Crystal; Symmetry; Functional; Elastic shear modulus [GPa]; Tensile modulus [GPa]
scheelite-type LuVO4; I41/a; r²SCAN+rVV10; 68; 180
Sr2NiWO6; I4/m; r²SCAN+U+rVV10; 64; 170
La6WO12; R-3; DFT (PBEsol); 54; 144
OsZn8Ge7As12P4; P1; r2SCAN meta-GGA; 45; 113
orthorhombic Nb₁₅RuN₁₆; Fmm2, No. 42; r2SCAN meta-GGA; 192; 481
RuTa11N12; R32; r2SCAN meta-GGA; 228; 562
orthorhombic Ti₂CaN₃; Immm, No. 71; r2SCAN meta-GGA; 103; 259
W15PtC16; Fmm2; r2SCAN meta-GGA; 271; 660
tetragonal Bi₂BaLi₂; P4/nmm, No. 129; r²SCAN+rVV10; 18; 46
hexagonal RbSrCO₃F; P6̄m2, No. 187; r2SCAN meta-GGA; 25; 63
orthorhombic Sn₃Pt₂Ca₂; Cmcm, No. 63; r²SCAN+rVV10; 36; 95
La3Re2O10; C2/m; r2SCAN meta-GGA; 57; 150
orthorhombic GaCo₂Zr₂; Immm, No. 71; r2SCAN meta-GGA; 55; 146
orthorhombic Au₃RhLa₄; Pmm2, No. 25; r2SCAN meta-GGA; 17; 48
tetragonal AlKTe₂; I4/mcm, No. 140; r²SCAN+rVV10; 16; 39.2
rhombohedral LaSr₂N₂; R3̄m, No. 166; r²SCAN+rVV10; 14; 38
hexagonal Sn₃Ba; P6₃/mmc, No. 194; r2SCAN meta-GGA; 16; 41
trigonal AlCo₃Mn₂; P3̄m1, No. 164; r2SCAN meta-GGA; 124; 307
L12 Ir₃Ti; -; r2SCAN meta-GGA; 184; 463
triclinic V₇CoBi₈O₃₂; P1, No. 1; r2SCAN meta-GGA; 37; 97
monoclinic HfPb₂F₈; C2/m, No. 12; r2SCAN meta-GGA; 13; 36
cubic GaRhY₂; Fm3̄m, No. 225; r²SCAN+rVV10; 34; 91
orthorhombic Cr₇Ho₈TeO₃₂; I222, No. 23; r²SCAN+U; 52; 139
orthorhombic Hf₃Sc₂N₄; Immm, No. 71; r2SCAN meta-GGA; 139; 344
Ag2HgSiSe3S; Pmn21; r²SCAN+rVV10; 13; 37
tetragonal Al₅Ni₂Ta; I4/mmm, No. 139; r2SCAN meta-GGA; 97; 241
orthorhombic IrSc₃O; Cmcm, No. 63; r2SCAN meta-GGA; 55; 146
orthorhombic Rb₅As₂Br₂; Cmce, No. 64; r²SCAN+rVV10; 8; 20
monoclinic Bi₅Se₅S₂; C2/m, No. 12; r2SCAN meta-GGA; 14; 37
orthorhombic Pt₂MgSc₃; Pmc2₁, No. 26; r2SCAN meta-GGA; 21; 59
orthorhombic Ti₃Sc₂Ge₄; Pnma, No. 62; r2SCAN meta-GGA; 76; 187
monoclinic TaLa₂N₃; C2/c, No. 15; r2SCAN meta-GGA; 67; 174